At the r2SCAN+D4 level, a neutral S monovacancy (V_S) (site 1 of 7) in P₂S₇ in P1̄ (36-atom cell, P-rich growth conditions) (remark: doubtful: it includes the strain energy of another functional's geometry) shows a formation energy of 1.29 eV. At the DFT-HSE06 level, neutral interstitial Co (Coᵢ) in MgCo intermetallic in Fd3̄m (24-atom cell, Mg-rich growth conditions) (remark: doubtful: it includes the strain energy of another functional's geometry) shows a formation energy of 1.37 eV. At the DFT-PBEsol level, a neutral O monovacancy (V_O) in BaIn₂O₄ (barium indium oxide) in Fd3̄m (relative to the pure elements, supercell of 28 atoms) shows a formation energy of 3.79 eV. According to DFT (LDA), a neutral La monovacancy (V_La) in CaLa₆Te₈ (calcium lanthanum telluride) in I4/mmm (relative to the pure elements, supercell of 30 atoms) (remark: doubtful: it includes the strain energy of another functional's geometry) has a formation energy of 2.70 eV. At the HSE06+D3(BJ) level, a neutral Se monovacancy (V_Se) (site 4 of 4) in HfZr₃S₄Se₄ in P1 (relative to the pure elements, supercell of 24 atoms) (remark: doubtful: it includes the strain energy of another functional's geometry) shows a formation energy of 4.15 eV. According to SevenNet-0 (machine-learned potential), a neutral Pt antisite on the Al site (Pt_Al) in Sr₃Pt₄Al₄ intermetallic in I4̄2m (relative to the pure elements, supercell of 33 atoms) has a formation energy of 0.38 eV. According to DFT-PBEsol, a neutral Zn monovacancy (V_Zn) (site 2 of 4) in Zn₇Ga₃ intermetallic in P1̄ (30-atom cell, Zn-rich growth conditions) (remark: doubtful) has a formation energy of 0.15 eV. According to DFT-r2SCAN, a neutral Pb interstitial in PbPoMnO6 in P312 (27-atom cell, from the pure elements) has a formation energy of -0.40 eV. At the PET-OMat-S (machine-learned potential) level, a neutral Si antisite on the Au site (Si_Au) (site 4 of 4) in Ca₃Au₈Si₃ (calcium gold silicide) in P1̄ (relative to the pure elements, supercell of 28 atoms) shows a formation energy of 0.72 eV. According to DFT-HSE06, a neutral Ir antisite on the Zn site (Ir_Zn) (next to 4 Ir and 6 Zn) in SrIr₅Zn₇ intermetallic in C2 (relative to the pure elements, supercell of 26 atoms) (remark: doubtful: it includes the strain energy of another functional's geometry) has a formation energy of 1.69 eV. According to DFT-HSE06, a neutral In monovacancy (V_In) in Cu₂InAlO₄ (copper indium aluminum oxide) in Pmma (relative to the pure elements, supercell of 32 atoms) (remark: doubtful: it includes the strain energy of another functional's geometry) has a formation energy of 6.75 eV. At the DFT-HSE06 level, a neutral K monovacancy (V_K) in KZnSb (potassium zinc antimonide) in P6̄m2 (relative to the pure elements, supercell of 24 atoms) (remark: doubtful: it includes the strain energy of another functional's geometry) shows a formation energy of 2.27 eV. According to r2SCAN+rVV10+SOC, a neutral Cu-on-As antisite (3-fold site) in Sr3Cu2Zn2As4 in P-3m1 (33-atom cell, from the pure elements) (remark: doubtful: it includes the strain energy of another functional's geometry) has a formation energy of 3.84 eV. According to DFT-HSE06, a neutral Ga antisite on the Pt site (Ga_Pt) (next to 4 Hf and 8 Pt) in HfPt₆Ga intermetallic in P4/mmm (relative to the pure elements, supercell of 32 atoms) (remark: doubtful: it includes the strain energy of another functional's geometry) has a formation energy of -0.02 eV. According to DFT-HSE06, neutral interstitial Sb (Sbᵢ) in BaMg₂Sb₂ (barium magnesium antimonide) in C2/c (relative to the pure elements, supercell of 40 atoms) (remark: doubtful: it includes the strain energy of another functional's geometry) has a formation energy of 1.53 eV. According to DFT-r2SCAN, neutral interstitial Pd (Pdᵢ) in Pd₂AgSn intermetallic in P4/mmm (relative to the pure elements, supercell of 32 atoms) has a formation energy of 2.44 eV.